{"compound": "BaCa2V2O8", "space_group": "R-3m", "method": "DFT (r2SCAN)", "electron effective mass m_n* (density of states) [m0]": 5.6, "effective conduction band density of states (300 K) [cm⁻³]": 3.3e+20, "splitting between the lowest and second-lowest conduction bands [eV]": 0.22, "m_h* [m0]": 3.2, "hole density-of-states effective mass [m0]": 6.0, "effective density of states in the valence band at 300 K [cm⁻³]": 3.7e+20}
{"compound": "Rb2LiAlBr6", "space_group": "P-3m1", "method": "r²SCAN+rVV10", "electron effective mass m_n* (density of states) [m0]": 0.58, "effective conduction band density of states (300 K) [cm⁻³]": 1.1e+19, "splitting between the lowest and second-lowest conduction bands [eV]": 1.78, "m_h* [m0]": 1.4, "hole density-of-states effective mass [m0]": 1.4, "effective density of states in the valence band at 300 K [cm⁻³]": 4e+19}
{"compound": "K2Mn(PO4)2", "space_group": "P-3", "method": "r²SCAN+U", "electron effective mass m_n* (density of states) [m0]": 25, "effective conduction band density of states (300 K) [cm⁻³]": 3.2e+21, "gap to the next-higher conduction band in the same spin channel [eV]": 0.00, "separation between the spin-up and spin-down conduction band minima [eV]": 0.82, "m_h* [m0]": 18, "hole density-of-states effective mass [m0]": 21}
{"compound": "Rb2NpO3", "space_group": "Cmc2_1", "method": "DFT (r2SCAN)", "electron effective mass m_n* (density of states) [m0]": 15, "effective conduction band density of states (300 K) [cm⁻³]": 1.4e+21, "gap to the next-higher conduction band in the same spin channel [eV]": 0.00, "separation between the spin-up and spin-down conduction band minima [eV]": 0.25, "m_h* [m0]": 6.4, "hole density-of-states effective mass [m0]": 8.9}
{"compound": "C5H3Ag2N3O5", "space_group": "P2_1/c", "method": "r²SCAN+rVV10", "electron effective mass m_n* (density of states) [m0]": 19, "effective conduction band density of states (300 K) [cm⁻³]": 2e+21, "splitting between the lowest and second-lowest conduction bands [eV]": 0.00, "m_h* [m0]": 8.3, "hole density-of-states effective mass [m0]": 12, "effective density of states in the valence band at 300 K [cm⁻³]": 1e+21}
{"compound": "ZnCrP2O7", "space_group": "P-1", "method": "r²SCAN+U", "electron effective mass m_n* (density of states) [m0]": 5.8, "effective conduction band density of states (300 K) [cm⁻³]": 3.5e+20, "gap to the next-higher conduction band in the same spin channel [eV]": 0.24, "separation between the spin-up and spin-down conduction band minima [eV]": 0.57, "m_h* [m0]": 15, "hole density-of-states effective mass [m0]": 12}
{"compound": "BaTeS2O8", "space_group": "C2/m", "method": "DFT (r2SCAN)", "electron effective mass m_n* (density of states) [m0]": 6.0, "effective conduction band density of states (300 K) [cm⁻³]": 3.7e+20, "splitting between the lowest and second-lowest conduction bands [eV]": 0.43, "m_h* [m0]": 10, "hole density-of-states effective mass [m0]": 10, "effective density of states in the valence band at 300 K [cm⁻³]": 8.2e+20}
{"compound": "Li7Nb8O24", "space_group": "P1", "method": "DFT (r2SCAN)", "electron effective mass m_n* (density of states) [m0]": 7.1, "effective conduction band density of states (300 K) [cm⁻³]": 4.8e+20, "gap to the next-higher conduction band in the same spin channel [eV]": 2.58, "separation between the spin-up and spin-down conduction band minima [eV]": 2.62, "m_h* [m0]": 7.6, "hole density-of-states effective mass [m0]": 5.7}
{"compound": "C26H18Br4CuN4O2", "space_group": "P-1", "method": "r²SCAN+rVV10", "electron effective mass m_n* (density of states) [m0]": 10, "effective conduction band density of states (300 K) [cm⁻³]": 8.1e+20, "gap to the next-higher conduction band in the same spin channel [eV]": 1.78, "separation between the spin-up and spin-down conduction band minima [eV]": 1.79, "m_h* [m0]": 3.7, "hole density-of-states effective mass [m0]": 4.4}
{"compound": "Sr2CaBi2", "space_group": "Ibam", "method": "r²SCAN+rVV10", "electron effective mass m_n* (density of states) [m0]": 0.16, "effective conduction band density of states (300 K) [cm⁻³]": 1.5e+18, "splitting between the lowest and second-lowest conduction bands [eV]": 0.48, "m_h* [m0]": 0.62, "hole density-of-states effective mass [m0]": 1.7, "effective density of states in the valence band at 300 K [cm⁻³]": 5.7e+19}
{"compound": "C15H7N3S2", "space_group": "P2_1/m", "method": "r²SCAN+rVV10", "electron effective mass m_n* (density of states) [m0]": 11, "effective conduction band density of states (300 K) [cm⁻³]": 8.8e+20, "splitting between the lowest and second-lowest conduction bands [eV]": 0.00, "m_h* [m0]": 5.0, "hole density-of-states effective mass [m0]": 5.4, "effective density of states in the valence band at 300 K [cm⁻³]": 3.2e+20}
{"compound": "Cs3CeDy3Se8", "space_group": "R-3m", "method": "r²SCAN+rVV10", "electron effective mass m_n* (density of states) [m0]": 27, "effective conduction band density of states (300 K) [cm⁻³]": 3.4e+21, "splitting between the lowest and second-lowest conduction bands [eV]": 0.17, "m_h* [m0]": 1.1, "hole density-of-states effective mass [m0]": 2.3, "effective density of states in the valence band at 300 K [cm⁻³]": 8.8e+19}
{"compound": "Na5LiMn2(CO3)2(PO4)2", "space_group": "Pm", "method": "r²SCAN+U", "electron effective mass m_n* (density of states) [m0]": 0.58, "effective conduction band density of states (300 K) [cm⁻³]": 1.1e+19, "gap to the next-higher conduction band in the same spin channel [eV]": 0.93, "hole density-of-states effective mass [m0]": 18, "effective density of states in the valence band at 300 K [cm⁻³]": 2e+21, "energy separation to the next valence band of the same spin [eV]": 0.04}
{"compound": "KFeB4O6F3", "space_group": "P2_1/c", "method": "r²SCAN+U", "electron effective mass m_n* (density of states) [m0]": 19, "effective conduction band density of states (300 K) [cm⁻³]": 2.1e+21, "gap to the next-higher conduction band in the same spin channel [eV]": 0.00, "hole density-of-states effective mass [m0]": 20, "effective density of states in the valence band at 300 K [cm⁻³]": 2.2e+21, "energy separation to the next valence band of the same spin [eV]": 0.00}
{"compound": "Mg3IrH5", "space_group": "C2", "method": "DFT (r2SCAN)", "electron effective mass m_n* (density of states) [m0]": 0.99, "effective conduction band density of states (300 K) [cm⁻³]": 2.5e+19, "splitting between the lowest and second-lowest conduction bands [eV]": 1.24, "m_h* [m0]": 0.32, "hole density-of-states effective mass [m0]": 0.54, "effective density of states in the valence band at 300 K [cm⁻³]": 9.9e+18}
{"compound": "ReP2H8Br6", "space_group": "Fm-3m", "method": "r²SCAN+rVV10", "electron effective mass m_n* (density of states) [m0]": 3.0, "effective conduction band density of states (300 K) [cm⁻³]": 1.3e+20, "gap to the next-higher conduction band in the same spin channel [eV]": 0.08, "m_h* [m0]": 3.7, "hole density-of-states effective mass [m0]": 4.1, "effective density of states in the valence band at 300 K [cm⁻³]": 2.1e+20}
{"compound": "CuZn2InSe4", "space_group": "I-42m", "method": "DFT (r2SCAN)", "electron effective mass m_n* (density of states) [m0]": 0.092, "effective conduction band density of states (300 K) [cm⁻³]": 7e+17, "splitting between the lowest and second-lowest conduction bands [eV]": 1.75, "m_h* [m0]": 0.83, "hole density-of-states effective mass [m0]": 1.8, "effective density of states in the valence band at 300 K [cm⁻³]": 6.1e+19}
{"compound": "MnIn2GeO6", "space_group": "R3", "method": "r²SCAN+U", "electron effective mass m_n* (density of states) [m0]": 0.25, "effective conduction band density of states (300 K) [cm⁻³]": 3.1e+18, "gap to the next-higher conduction band in the same spin channel [eV]": 3.19, "m_h* [m0]": 5.3, "hole density-of-states effective mass [m0]": 6.7, "effective density of states in the valence band at 300 K [cm⁻³]": 4.4e+20}
{"compound": "Na6O(PO4)Br", "space_group": "F-43m", "method": "DFT (r2SCAN)", "electron effective mass m_n* (density of states) [m0]": 0.44, "effective conduction band density of states (300 K) [cm⁻³]": 7.4e+18, "splitting between the lowest and second-lowest conduction bands [eV]": 2.88, "hole density-of-states effective mass [m0]": 50, "effective density of states in the valence band at 300 K [cm⁻³]": 8.9e+21, "splitting of the top two valence bands [eV]": 0.00}
{"compound": "SrGe(PO4)2", "space_group": "C2/m", "method": "DFT (r2SCAN)", "electron effective mass m_n* (density of states) [m0]": 0.66, "effective conduction band density of states (300 K) [cm⁻³]": 1.4e+19, "splitting between the lowest and second-lowest conduction bands [eV]": 1.77, "m_h* [m0]": 2.1, "hole density-of-states effective mass [m0]": 3.5, "effective density of states in the valence band at 300 K [cm⁻³]": 1.6e+20}
{"compound": "ScGa2AlS6", "space_group": "C2/c", "method": "DFT (r2SCAN)", "electron effective mass m_n* (density of states) [m0]": 2.0, "effective conduction band density of states (300 K) [cm⁻³]": 7.2e+19, "splitting between the lowest and second-lowest conduction bands [eV]": 0.08, "m_h* [m0]": 1.2, "hole density-of-states effective mass [m0]": 2.0, "effective density of states in the valence band at 300 K [cm⁻³]": 7.1e+19}
{"compound": "Rb2GdTbS4", "space_group": "P-3m1", "method": "r²SCAN+rVV10", "electron effective mass m_n* (density of states) [m0]": 1.2, "effective conduction band density of states (300 K) [cm⁻³]": 3.2e+19, "gap to the next-higher conduction band in the same spin channel [eV]": 0.02, "m_h* [m0]": 1.2, "hole density-of-states effective mass [m0]": 3.6, "effective density of states in the valence band at 300 K [cm⁻³]": 1.7e+20}
{"compound": "CoGa2IO8", "space_group": "Cmmm", "method": "DFT (r2SCAN)", "electron effective mass m_n* (density of states) [m0]": 0.50, "effective conduction band density of states (300 K) [cm⁻³]": 8.8e+18, "splitting between the lowest and second-lowest conduction bands [eV]": 0.94, "m_h* [m0]": 4.0, "hole density-of-states effective mass [m0]": 7.5, "effective density of states in the valence band at 300 K [cm⁻³]": 5.2e+20}
{"compound": "BaMo2O2(P2O7)2", "space_group": "P2_1/c", "method": "r²SCAN+U", "electron effective mass m_n* (density of states) [m0]": 6.0, "effective conduction band density of states (300 K) [cm⁻³]": 3.7e+20, "gap to the next-higher conduction band in the same spin channel [eV]": 0.02, "m_h* [m0]": 12, "hole density-of-states effective mass [m0]": 10, "effective density of states in the valence band at 300 K [cm⁻³]": 8.3e+20}